DFT results

HSEsol run on Cs3RbNa2As2 in P3m1, No. 156 (remark: doubtful: it includes the strain energy of another functional's geometry) finished: ΔH_mix relative to Rb2NaAs (P63/mmc) and Cs2NaAs (P63/mmc) = 2.579 meV atom⁻¹